Relaxed structures from a DFT study of interstitial H near the interface of Si3N4 on Si(111)

They can include metastable forms and reference structures, such as a clean host or a free molecule. Learned potentials proposed many of the starting structures, and made any amorphous part.

A periodic cell (H26N83Si172, net moment 1 μB), relaxed in HSE06:
281
Lattice="11.5491 0 0 0 13.3358 0 -0.9832 0.6514 26.3475" pbc="T T T"
Si 1.615 3.39 0.494
Si 7.437 6.502 0.453
Si 11.146 6.685 0.463
Si 3.615 6.921 0.563
Si 11.228 0.314 0.725
Si 5.284 3.599 0.699
Si 1.783 10.181 0.65
Si 5.69 10.208 0.71
Si 3.493 0.189 0.771
Si 9.32 10.236 0.925
Si 9.352 3.385 0.994
Si 7.493 0.186 1.145
Si 1.645 5.688 1.184
Si 11.316 8.999 1.255
Si 7.476 8.85 1.385
Si 3.685 9.099 1.448
Si 5.446 5.76 1.523
Si 1.576 12.395 1.488
Si 5.469 12.405 1.547
Si 3.49 2.385 1.568
Si 7.266 2.478 1.603
Si 9.33 5.664 1.59
Si 11.331 2.411 1.716
Si 9.436 12.422 1.797
Si 1.673 5.691 3.665
Si 11.326 9.014 3.71
Si 7.45 8.982 3.786
Si 3.637 9.053 3.808
Si 3.561 2.39 3.912
Si 7.39 2.42 3.941
Si 5.515 5.748 3.885
Si 9.356 5.713 3.928
Si 1.633 12.396 3.859
Si 5.487 12.409 3.887
Si 11.309 2.382 4.024
Si 9.429 12.391 4.077
Si 1.693 7.905 4.531
Si 3.569 4.621 4.631
Si 9.399 7.951 4.614
Si 7.424 11.247 4.598
Si 3.572 11.27 4.608
Si 1.674 1.256 4.742
Si 5.488 1.288 4.709
Si 9.333 1.304 4.747
Si 7.42 4.626 4.711
Si 11.32 4.629 4.652
Si 5.525 7.955 4.672
Si 11.335 11.209 4.68
Si 1.693 7.907 6.925
Si -0.253 4.607 7.018
Si 3.59 4.598 7.017
Si 9.378 7.94 6.977
Si 5.516 7.953 7.024
Si -0.231 11.269 7.018
Si 3.592 11.272 6.952
Si 7.414 11.273 6.974
Si 1.682 1.269 7.086
Si 5.515 1.287 7.059
Si 9.34 1.28 7.094
Si 7.444 4.614 7.053
Si 1.689 10.14 7.714
Si 9.357 10.171 7.708
Si 1.656 3.507 7.848
Si -0.239 6.828 7.753
Si 3.603 6.806 7.795
Si 7.436 6.839 7.788
Si 5.498 10.182 7.8
Si -0.259 13.51 7.838
Si 3.612 13.466 7.797
Si 5.532 3.511 7.862
Si 9.361 3.496 7.864
Si 7.408 13.484 7.865
Si 1.686 10.173 10.035
Si 9.357 10.174 10.031
Si -0.238 6.817 10.098
Si 7.415 6.823 10.136
Si 3.635 13.457 10.13
Si 1.647 3.513 10.223
Si 5.57 3.508 10.249
Si 9.348 3.47 10.24
Si 3.627 6.774 10.161
Si 5.491 10.18 10.164
Si -0.249 13.547 10.209
Si 7.403 13.475 10.259
Si -0.246 9.069 10.736
Si 3.613 2.353 10.832
Si 3.548 9.01 10.828
Si 7.45 9.061 10.825
Si 9.354 5.732 10.867
Si 1.697 12.386 10.874
Si 9.381 12.361 10.877
Si 1.674 5.753 10.99
Si -0.276 2.437 11.12
Si 5.548 5.722 11.113
Si 5.474 12.353 11.114
Si 7.447 2.34 11.162
Si -0.255 9.081 13.023
Si 3.625 2.332 13.129
Si 3.475 9.032 13.134
Si 7.437 9.083 13.137
Si 9.343 5.795 13.186
Si 9.4 12.331 13.196
Si 1.688 12.451 13.211
Si 1.756 5.766 13.364
Si 7.474 2.292 13.637
Si -0.29 2.567 13.557
Si 5.58 5.744 13.56
Si 5.408 12.3 13.552
Si 9.396 8.034 13.874
Si -0.167 11.246 13.896
Si 1.679 1.363 14.029
Si 5.467 8.123 13.99
Si 7.471 11.242 14.011
Si 3.635 4.459 14.075
Si -0.269 5.037 14.204
Si 3.388 11.101 14.171
Si 9.547 1.054 14.295
Si 5.328 1.196 14.342
Si 7.623 4.648 14.34
Si 2.104 7.756 14.574
H 3.184 7.193 15.455
H 7.664 11.052 15.48
N 9.643 8.216 15.598
N 5.455 8.814 15.584
N 0.148 11.234 15.633
N 1.969 1.441 15.735
N 3.53 3.877 15.686
H 7.108 2.135 15.8
N -0.559 5.877 15.813
N 0.989 8.452 15.807
N 2.995 10.432 15.811
N 9.842 13.582 15.859
N 8.087 4.796 16.03
H 9.328 9.109 15.961
N 4.79 1.234 16.068
H 6.276 8.582 16.134
Si 3.35 2.24 16.307
Si -0.455 7.622 16.309
Si 1.317 10.115 16.326
H 1.538 0.779 16.383
Si 9.707 5.012 16.638
Si 4.323 9.579 16.622
H -0.295 3.196 16.678
Si -0.588 12.403 16.667
N 7.171 2.237 16.81
N 10.28 3.398 16.86
Si 8.761 13.369 17.201
Si 7.108 3.931 17.261
Si 4.028 4.391 17.275
N 7.042 13.013 17.276
Si 5.948 1.153 17.38
N 5.633 4.597 17.504
H 3.277 7.615 17.5
H 8.165 7.888 17.547
H 3.515 12.43 17.582
H 2.007 5.452 17.67
N 5.22 10.581 17.686
N 9.665 11.914 17.67
N 0.646 13.061 17.735
N 3.696 8.498 17.779
N 3.264 2.872 17.888
N 2.945 5.525 18.043
N 10.824 8.169 18.044
N 0.987 10.409 18.026
Si 6.614 11.511 18.05
H 0.301 0.554 18.212
N 9.563 5.822 18.152
Si 9.645 2.719 18.289
N 9.388 1.044 18.436
Si 9.264 7.447 18.398
N 7.851 10.365 18.536
N 3.216 12.157 18.511
N 8.176 3.616 18.642
Si 1.551 11.941 18.714
H 10.062 5.387 18.918
N 5.135 1.435 19.016
Si 0.081 9.344 19.039
Si 9.242 11.221 19.143
H 0.147 3.522 19.161
Si 4.451 11.159 19.181
Si 4.445 8.385 19.3
N -0.597 2.895 19.435
N 6.133 8.119 19.385
H 7.331 1.087 19.542
Si 3.769 2.561 19.45
N 5.886 12.068 19.493
Si 3.084 5.579 19.749
Si 7.349 9.257 19.684
Si 8.689 0.673 19.944
H 1.647 1.742 19.926
N 8.477 7.783 20
N 10.343 10.162 20.009
N 3.707 7.132 20.146
Si 7.794 4.179 20.175
Si 5.582 13.586 20.172
N 4.071 4.164 20.273
N 6.613 5.419 20.296
N 4.122 9.815 20.264
N 8.592 12.334 20.317
N 1.18 9.002 20.351
N 1.507 11.969 20.447
N 2.45 1.987 20.497
N 1.532 6.109 20.538
Si 6.836 7.018 20.48
Si 2.203 7.692 20.828
H 9.086 7.888 20.817
N 9.287 4.525 20.935
Si 10.375 3.16 21.007
N 9.173 1.82 21.156
N 6.776 3.241 21.23
Si 5.512 4.417 21.224
N 7.207 9.938 21.219
N 4.372 12.963 21.268
Si 1.361 10.487 21.37
N 6.573 0.658 21.567
Si 2.769 12.514 21.619
Si 7.741 11.552 21.713
N 0.332 3.918 21.787
Si 10.211 10.106 21.785
Si 0.665 5.577 21.904
Si 7.614 1.965 21.971
Si 3.766 9.65 22.031
Si 2.085 1.965 22.21
N 6.536 7.357 22.151
N 2.74 10.938 22.334
N 2.721 8.266 22.376
Si 9.435 5.039 22.524
N -0.839 6.211 22.523
Si 6.604 8.98 22.547
N 0.148 10.438 22.517
N 9.121 11.172 22.602
Si 5.491 13.144 22.571
N 9.609 8.703 22.758
N 2.432 13.682 22.77
N 5.198 4.987 22.872
N 6.532 11.895 23.002
H 2.598 5.483 23.118
N 5.079 9.556 23.06
N 0.612 1.93 23.191
N 3.341 2.697 23.253
N 8.065 5.511 23.323
N 1.681 5.888 23.286
N 9.955 3.614 23.401
Si 6.467 6.112 23.392
Si 0.104 3.531 23.49
N 7.816 1.908 23.669
Si 10.481 7.48 23.652
Si 1.968 7.547 23.773
Si 8.903 9.927 23.789
Si 3.304 1.083 24.03
Si 4.404 3.855 24.004
N 4.969 13.912 24.013
N 0.422 8.212 24.134
N 7.285 9.54 24.079
Si 5.944 10.66 24.066
Si 0.185 9.946 24.174
Si 6.363 1.53 24.561
Si 9.131 2.672 24.586
Si 0.597 1.72 24.899
N 5.608 2.987 24.881
N 10.168 10.166 24.908
Si 8.362 5.703 25.004
H 3.892 7.994 24.961
H 2.016 11.201 24.959
N 9.687 6.876 25.131
N 0.636 3.495 25.163
H 6.292 3.66 25.22
N 6.742 6.452 25.154
N 2.961 7.651 25.168
H 4.948 12.256 25.217
N 10.36 1.476 25.35
H 3.39 5.577 25.319
N 1.127 10.831 25.265
H 10.131 11.092 25.314
N 2.168 0.999 25.384
N 3.886 4.697 25.391
N 5.062 11.255 25.376
N 8.549 4.038 25.595
H 7.667 13.323 25.605
H 8.144 11.275 25.835
N 7.075 0.765 25.863

A periodic cell (H26N83Si172, charge -1), relaxed in HSE06:
281
Lattice="11.5491 0 0 0 13.3358 0 -0.9832 0.6514 26.3475" pbc="T T T"
Si 1.616 3.391 0.494
Si 7.436 6.503 0.453
Si 11.145 6.684 0.463
Si 3.614 6.921 0.561
Si 11.23 0.315 0.724
Si 5.285 3.599 0.7
Si 1.783 10.18 0.651
Si 5.689 10.207 0.711
Si 3.494 0.189 0.772
Si 9.321 10.235 0.925
Si 9.35 3.386 0.997
Si 7.495 0.186 1.145
Si 1.644 5.688 1.187
Si 11.317 8.997 1.261
Si 7.476 8.85 1.387
Si 3.686 9.098 1.45
Si 5.446 5.761 1.524
Si 1.577 12.394 1.489
Si 3.491 2.385 1.57
Si 7.266 2.478 1.607
Si 9.329 5.664 1.593
Si 5.472 12.405 1.55
Si 11.331 2.411 1.718
Si 9.439 12.422 1.796
Si 1.677 5.689 3.668
Si 11.331 9.011 3.714
Si 7.455 8.98 3.788
Si 3.642 9.05 3.811
Si 3.565 2.387 3.914
Si 7.394 2.418 3.944
Si 5.519 5.747 3.886
Si 9.36 5.713 3.931
Si 1.638 12.392 3.859
Si 5.494 12.406 3.892
Si 11.313 2.381 4.026
Si 9.437 12.391 4.075
Si 1.698 7.903 4.537
Si 3.574 4.618 4.633
Si 9.404 7.95 4.622
Si 7.436 11.245 4.602
Si 3.577 11.267 4.614
Si 1.678 1.251 4.742
Si 5.492 1.285 4.714
Si 7.424 4.624 4.715
Si 11.324 4.629 4.658
Si 5.531 7.953 4.675
Si 11.339 11.206 4.684
Si 9.338 1.303 4.75
Si 1.7 7.904 6.931
Si -0.246 4.607 7.024
Si 3.597 4.594 7.018
Si 5.525 7.95 7.026
Si 9.387 7.938 6.984
Si -0.224 11.262 7.022
Si 3.599 11.264 6.959
Si 7.436 11.268 6.978
Si 1.687 1.26 7.084
Si 5.522 1.281 7.064
Si 9.347 1.278 7.098
Si 7.451 4.612 7.058
Si 1.693 10.135 7.725
Si 9.373 10.164 7.735
Si 1.664 3.496 7.842
Si -0.231 6.828 7.766
Si 3.612 6.802 7.799
Si 7.445 6.837 7.795
Si 5.516 10.182 7.792
Si -0.254 13.504 7.843
Si 3.618 13.46 7.801
Si 5.538 3.506 7.866
Si 9.368 3.493 7.868
Si 7.417 13.479 7.871
Si 1.683 10.157 10.047
Si -0.225 6.824 10.112
Si 7.427 6.82 10.144
Si 9.394 10.153 10.064
Si 3.639 13.448 10.134
Si 1.656 3.502 10.213
Si 9.357 3.469 10.246
Si 3.631 6.776 10.164
Si 5.516 10.178 10.15
Si -0.243 13.538 10.215
Si 5.576 3.505 10.253
Si 7.412 13.468 10.266
Si 3.621 2.344 10.831
Si 3.576 9.024 10.805
Si -0.226 9.056 10.827
Si 7.466 9.059 10.834
Si 9.368 5.73 10.873
Si 1.701 12.374 10.878
Si 9.387 12.35 10.887
Si 1.68 5.733 10.981
Si -0.267 2.43 11.121
Si 5.554 5.722 11.115
Si 5.481 12.346 11.115
Si 7.455 2.336 11.162
Si 3.63 2.327 13.129
Si -0.057 8.955 13.133
Si 3.516 9.008 13.1
Si 7.464 9.064 13.148
Si 9.361 5.81 13.193
Si 9.412 12.316 13.209
Si 1.667 12.425 13.213
Si 1.798 5.774 13.344
Si 7.482 2.292 13.637
Si -0.28 2.572 13.559
Si 5.589 5.741 13.564
Si 5.4 12.286 13.554
Si 9.447 8.06 13.863
Si -0.183 11.186 13.89
Si 1.68 1.345 14.018
Si 5.482 8.123 13.985
Si 7.466 11.233 14
Si 3.639 4.457 14.067
Si -0.238 5.052 14.191
Si 3.379 11.075 14.152
Si 9.55 1.049 14.282
Si 5.332 1.186 14.332
Si 7.632 4.652 14.325
Si 1.902 7.873 14.387
H 3.02 7.331 15.303
H 7.652 11.049 15.473
N 9.619 8.199 15.612
N 5.455 8.821 15.578
N 0.148 11.246 15.636
N 1.971 1.43 15.726
N 3.532 3.867 15.681
H 7.111 2.131 15.797
N -0.554 5.884 15.81
N 2.983 10.438 15.806
N 0.965 8.47 15.872
N 9.837 13.589 15.859
N 8.082 4.796 16.024
H 9.304 9.097 15.964
N 4.791 1.228 16.064
H 6.292 8.636 16.121
Si 3.35 2.233 16.298
Si -0.465 7.636 16.323
Si 1.303 10.115 16.338
H 1.541 0.77 16.375
Si 9.706 5.02 16.618
Si 4.307 9.576 16.602
H -0.306 3.193 16.657
Si -0.591 12.409 16.661
N 7.172 2.235 16.808
N 10.275 3.405 16.855
Si 8.757 13.373 17.198
Si 7.105 3.932 17.253
Si 4.024 4.384 17.266
N 7.039 13.014 17.281
Si 5.946 1.152 17.373
N 5.628 4.586 17.512
H 3.254 7.63 17.469
H 2.014 5.5 17.641
H 8.135 7.883 17.559
H 3.497 12.427 17.579
N 5.209 10.579 17.679
N 9.661 11.921 17.672
N 0.636 13.071 17.741
N 3.689 8.497 17.769
N 3.259 2.863 17.883
N 2.943 5.515 18.041
N 0.974 10.422 18.043
Si 6.603 11.509 18.044
N 9.553 5.824 18.14
N 10.8 8.172 18.069
H 0.293 0.569 18.21
Si 9.64 2.725 18.279
N 9.383 1.05 18.435
Si 9.246 7.447 18.395
N 7.843 10.368 18.538
N 3.205 12.161 18.513
N 8.171 3.617 18.64
Si 1.538 11.95 18.717
H 10.115 5.414 18.875
N 5.134 1.434 19.017
Si 0.067 9.351 19.043
H 0.147 3.52 19.149
Si 9.235 11.226 19.141
Si 4.439 11.155 19.168
Si 4.433 8.383 19.287
Si 3.767 2.56 19.443
N -0.6 2.9 19.427
N 6.123 8.122 19.389
H 7.328 1.096 19.548
N 5.874 12.063 19.491
Si 3.076 5.579 19.741
Si 7.341 9.258 19.683
Si 8.686 0.677 19.94
H 1.645 1.74 19.926
N 8.464 7.782 20.003
N 10.333 10.172 20.018
N 3.697 7.133 20.142
Si 7.789 4.183 20.169
Si 5.576 13.583 20.169
N 4.064 4.165 20.272
N 6.607 5.422 20.298
N 4.11 9.813 20.258
N 8.585 12.339 20.318
N 1.168 9.005 20.359
N 2.448 1.986 20.498
N 1.523 6.112 20.535
Si 6.827 7.022 20.479
N 1.501 11.977 20.454
Si 2.195 7.695 20.824
H 9.077 7.886 20.816
N 9.279 4.525 20.938
Si 10.37 3.165 20.995
N 9.173 1.822 21.156
N 6.772 3.243 21.228
Si 5.506 4.417 21.22
N 7.203 9.94 21.22
N 4.367 12.969 21.272
Si 1.353 10.492 21.37
N 6.57 0.659 21.566
Si 2.765 12.514 21.62
Si 7.735 11.556 21.711
N 0.322 3.921 21.785
Si 10.204 10.113 21.787
Si 0.656 5.58 21.899
Si 7.611 1.967 21.967
Si 3.761 9.649 22.023
Si 2.085 1.963 22.208
N 6.53 7.358 22.154
N 2.736 10.937 22.335
N 2.718 8.263 22.374
Si 9.431 5.039 22.525
N 10.703 6.215 22.522
Si 6.599 8.982 22.545
N 0.141 10.445 22.521
N 9.113 11.177 22.606
Si 5.488 13.148 22.57
N 9.604 8.707 22.761
N 2.429 13.681 22.774
N 5.194 4.987 22.871
N 6.526 11.897 23.003
H 2.591 5.483 23.112
N 5.073 9.558 23.056
N 0.612 1.933 23.191
N 3.34 2.697 23.253
N 8.061 5.511 23.325
N 1.673 5.887 23.284
N 9.954 3.622 23.412
Si 6.464 6.113 23.39
Si 0.101 3.534 23.488
N 7.814 1.912 23.666
Si 10.476 7.482 23.651
Si 1.964 7.547 23.769
Si 8.896 9.93 23.791
Si 3.303 1.084 24.03
Si 4.403 3.855 24.003
N 4.967 13.914 24.015
N 0.418 8.212 24.132
N 7.278 9.542 24.08
Si 5.937 10.661 24.063
Si 0.18 9.947 24.174
Si 6.363 1.532 24.56
Si 9.128 2.675 24.587
Si 0.597 1.723 24.898
N 5.607 2.988 24.882
N 10.163 10.166 24.91
Si 8.358 5.703 25.005
H 3.886 7.995 24.957
H 2.012 11.198 24.957
N 9.684 6.876 25.132
N 0.637 3.497 25.163
H 6.29 3.661 25.222
N 6.739 6.452 25.155
N 2.956 7.649 25.166
H 4.946 12.257 25.218
N 10.36 1.478 25.349
H 3.389 5.576 25.318
N 1.124 10.828 25.265
H 10.128 11.09 25.321
N 2.167 1.001 25.385
N 3.884 4.696 25.39
N 5.058 11.255 25.376
N 8.542 4.038 25.598
H 7.669 13.326 25.602
H 8.144 11.274 25.836
N 7.076 0.767 25.861
